Calculated properties

| crystal | symmetry | case | method | remark | result |
|---|---|---|---|---|---|
| Li–Ir pair (neutral atoms, isolated) | - | lowest-energy state found, classical scattering from the repulsive branch, Ir incident on Li at rest, as a function of laboratory energy | scalar-relativistic r2SCAN | not checked against measurements | nuclear stopping cross section at 2870 eV 395 eV Å²; nuclear stopping cross section at 8609 eV 660 eV Å²; nuclear stopping cross section at 28697 eV 1020 eV Å²; nuclear stopping cross section at 86091 eV 1300 eV Å² |
| monoclinic (P21/c) ZrO2 with La on 6.25% of the cation sites, Ti on 3.12% of the cation sites and compensating vacancies on 1.56% of the O sites | - | stress-free, one quasi-random Zr29La2TiO63 cell | r2SCAN+rVV10 | - | mass density 5.801 g/cm³; effective polar-mode frequency 332 cm^-1 |
| Y-doped wurtzite Al0.83Sc0.17N with Y on 8.33% of cation sites | - | cell and ions relaxed to zero stress, single Al36Sc8Y4N48 SQS cell | r2SCAN+rVV10 | - | piezoelectrically stiffened longitudinal sound velocity along the c axis 9.08 km/s |
| NH2- and H-covered AlN(10-10), each outermost Al bearing one NH2 and each outermost N one H | - | reaction N-AlCl2* + N2H4 → N-AlCl(NHNH2)* + HCl (co-reactant's ligand exchange; following N-H* + AlCl3 → N-AlCl2* + HCl; the grafted Al is bonded to one N and two NH2 of the surface), 0.93 nm² slab cell | rev-vdW-DF2//r2SCAN+rVV10 | not checked against measurements | adsorption energy before reaction, E(adsorbed) − E(separated) -0.62 eV; reaction energy from separated reactants to separated products 1.24 eV; energy of reaction from isolated reactants to isolated products, at the best site identified 0.86 eV; energy change from separated reactants to products still adsorbed on the surface 0.07 eV; desorption energy E_des (gaseous product) 1.16 eV |
| one Cd atom on defect-free freestanding single-layer 1H-WS2 | - | - | HSE06+rVV10 on r2SCAN+rVV10 geometries | the same calculation in r2SCAN+rVV10 missed its lab check | binding energy at the most stable site, relative to the free atom (positive = bound) 0.22 eV; transition-state energy relative to the isolated atom, for passage through the sheet 8.19 eV |
| gaseous Ta(NtBu)H | - | name: (tert-butylimido)hydridotantalum | B2GP-PLYP-D3(BJ)//ωB97X-D3(BJ) | a ground state's spin is unsure; lacks the spin-orbit correction | triplet energy relative to the singlet (without ZPE) 0.05 eV |
| the reaction iPr-amd* → CH3CH(CH3)NC(CH2)NCH(CH3)CH3* + H* on Si-terminated NiSi2(111) | - | iPr-amd: N,N'-diisopropylacetamidinate | RPBE//rev-vdW-DF2 | - | intrinsic activation energy of the surface step, from the adsorbed reactant 1.02 eV |
| V2AlC | P63/mmc | Ru dopant on an Al site (Ru_Al) | DFT-r2SCAN | not checked against measurements | Ru impurity formation energy, referenced to bulk Ru and bulk Al 0.66 eV |
| gas-phase dissociative electron attachment e⁻ + TiCpH2 → TiH2 + Cp⁻ | - | - | B2GP-PLYP-D3(BJ)//ωB97X-D3(BJ) | not checked against measurements | thermodynamic threshold energy at 0 K 2.39 eV |
| a-HfSiO4 | - | one Ar atom, solute at rest in its lowest-energy site in one amorphous cell, centred 3.01 Å from the nearest atom of the solute-free host, minimum solute–host separation r(Ar–O) = 3.07 Å | r2SCAN+rVV10 | a learned potential made the glass | harmonic wavenumber ν̃ of the highest-frequency guest mode in a rigid glass matrix 100 cm^-1; harmonic vibrational frequency of the guest's 2nd highest mode with the glass atoms frozen 90 cm^-1; rigid-host harmonic frequency ω of guest mode 3 (in descending order of frequency) 50 cm^-1 |
| TaC | Fm-3m | Ni on C's site, rich limits set by the pure elements or spontaneous vacancies, ignoring other compounds | DFT-r2SCAN | not checked against measurements | Ni impurity formation energy in the Ta-rich limit, referenced to bulk Ni 1.90 eV; Ni impurity formation energy in the C-rich limit, referenced to bulk Ni 2.53 eV |
| TiSi | Pnma | free-standing 0.5 nm thick (001) film, 8 atomic layers, both faces Si/Ti-terminated and cut 1.13 Å above the next Si/Ti layer | PBEsol on rescaled r2SCAN geometries | not checked against measurements | energy per atom relative to the bulk crystal at 0 K 0.764 eV atom⁻¹; excess energy per unit nominal surface area at 0 K 2.09 J m⁻² |
| 4H-SiC | - | S–Ti defect pair (S_C–Ti_Si), 4H polytype, charge state 0, C_3v symmetry | HSE06 at r2SCAN's lattice | - | mean separation of the defect's sulfur atom from 3 neighbouring silicon atoms 2.162 Å |
| the gas-phase reaction Ru(cyclo[CHCHCHCHN])(EtCp) + SiH(NH2)3 → RuH(cyclo[CHCHCHCHN]) + Si(NH2)3(cyclo[C(CH2CH3)CHCHCHCH]) | - | second reactant: a molecular model of a hydride on nitride; surface modeled: silicon nitride | transition-state theory with Eckart tunneling on r2SCAN-D4//ωB97X-D3(BJ) | not checked against measurements; in ωB97M-V at 300 °C it's limited by the products' separation, so only an upper bound; another of the model's groups binds in the highest saddle, which may lie too low | decadic logarithm of the reaction rate constant in cm³ per molecule per second at 100 °C in the high-pressure limit -56.5; decadic logarithm of the reaction rate constant in cm³ per molecule per second at 200 °C in the high-pressure limit -46.2; decadic logarithm of the reaction rate constant in cm³ per molecule per second at 300 °C in the high-pressure limit -39.5; decadic logarithm of the reaction rate constant in cm³ per molecule per second at 400 °C in the high-pressure limit -34.8 |
| amorphous In-Zn mixed oxide with a molar In-to-Zn ratio of 1:3 | - | Zn atom (bonded to 4 O; 3.25 Å from the defect) at an O vacancy holding two H (charge 0; as two H on metals; the missing O was bonded to 2 In and 2 Zn; nearest metals Zn at 1.9 Å, Zn at 2.3 Å, In at 2.4 Å, In at 2.6 Å and Zn at 2.7 Å) | DFT-r2SCAN | such values missed their lab check; a learned potential made the glass; includes a lasting rearrangement of the glass | C_Q(⁶⁷Zn) -15.6 MHz; η (EFG) 0.81 |
| interstitial C at the asymmetric 86° grain boundary (8 -9 1 5)/(4 -3 -1 -15) in hcp Ru | - | site ranked 3 of 84 from the most stable by a learned potential, 0.97 solute atoms per nm² | DFT-r2SCAN | - | shortest C–Ru interatomic distance 2.07 Å; net Bader charge of the C solute atom -0.82 e; Voronoi cell volume of the C solute 9.9 Å³ |
| aqueous cleavage of the Si-C bond of Si(CH2SiH3)(OH)2-CH2SiH3 (a cluster model of SiC or SiCO) by water (helped by H2PO4⁻) | - | dissociative mechanism, 3 additional explicit waters, etchant concentration 1 mol/L | ωB97M-V/SMD//B3LYP-D4 | this method missed its lab check | ΔG‡ at 25 °C (maximum rise in G from the reactants or any prior minimum) 156.8 kJ/mol; log10 k (Eyring, per bond, k in s⁻¹, 25 °C, 1 M etchant) -14.7; common logarithm of the per-bond second-order rate constant k2 in L mol⁻¹ s⁻¹ (Eyring theory, 25 °C, infinite dilution) -14.7 |
| TS2 (Ge–O hydrolysis by H2O, GeO2 model cluster GeCl2(OH)-OGeH3, aqueous phase) | - | 3 further explicit waters, in pure water, associative path; at this point: H transfer | B3LYP-D4/C-PCM | - | length of the Ge–O bond to the leaving group 1.782 Å; imaginary-mode frequency νi (magnitude) 562 cm^-1 |
| amorphous multicomponent oxide with In, Ga and Zn cations in a mole ratio of 1:2:1 | - | O atom (bonded to 1 In, 1 Ga and 1 Zn at 1.81 to 2.25 Å), defect-free quenched configuration #3 | HSE06 on r2SCAN geometries | such values missed their lab check; a learned potential made the glass; the sign means little, as η is near 1 | ¹⁷O C_Q -4.41 MHz |
| gaseous SeHBr | - | - | PBE0-D3(BJ) | - | magnitude of the dipole moment 1.11 D; energy of the highest occupied molecular orbital -6.94 eV; calculated E_LUMO − E_HOMO 4.32 eV; zero-point energy (ZPE) 20.9 kJ/mol; S°_298 275 J/(mol K); harmonic wavenumber of the strongest infrared band 314 cm^-1 |
| interstitial O2 in a-InGaZnO with In:Ga:Zn = 2:1:3 | - | site bordering a void, geometry at charge 0: spin-triplet O2, one O without metal bonds, the other with d(O–Zn) = 2.19 Å | DFT-r2SCAN | a learned potential made the glass; not checked against measurements, and a related check on crystals missed; one site in one model | correlation energy U 0.34 eV |
| amorphous multicomponent oxide with In, Ga and Zn cations in a mole ratio of 1:3:2 | - | Ga atom (bonded to 4 O at 1.80 to 1.88 Å) (the lower in coupling of 2 such), defect-free quenched configuration #4 | LAK on r2SCAN geometries | such values missed their lab check; a learned potential made the glass | quadrupole interaction constant C_Q of the ⁷¹Ga nucleus -11.4 MHz |
| Cl-terminated Si0.5Ge0.5(100)-(2×1) (one Cl per dimer atom) | - | recoil ejection of GeCl from the surface, kick along the outward normal to the group GeCl as a whole, which has 2 Ge-Ge and 1 Ge-Si bonds to the surface and whose Ge lies 2.05 Å below the highest atom, 1.22 nm² cell at 0 K, one trajectory after a recoil of 7.011 eV | r2SCAN molecular dynamics | - | pull-back force on GeCl at 15.48 fs 2.91 eV/Å; pull-back force on GeCl at 31.81 fs 3.81 eV/Å; pull-back force on GeCl at 50.45 fs 1.97 eV/Å; pull-back force on GeCl at 76.58 fs 1.02 eV/Å; pull-back force on GeCl at 100.43 fs 0.99 eV/Å; pull-back force on GeCl at 132.23 fs 0.93 eV/Å |
| non-crystalline InGaZnO4 formed by cooling at 3 kelvin per picosecond | - | O atom (of a hydroxyl; neighbours In at 2.19 Å (which has 6 O), In at 2.20 Å (5 O), In at 2.29 Å (5 O); H at 0.997 Å; 1.0 Å from the defect) at interstitial H (charge +1; as a hydroxyl; nearest metals In at 2.5 Å, In at 2.7 Å, In at 2.7 Å, Zn at 2.7 Å and Ga at 2.7 Å) | LAK with a full core hole on r2SCAN geometries | such values missed their lab check; a learned potential made the glass | defect-induced shift of the same atom's O K-edge onset 2.26 eV; O K-edge XANES centroid shift (same atom, with defect minus without) 0.93 eV |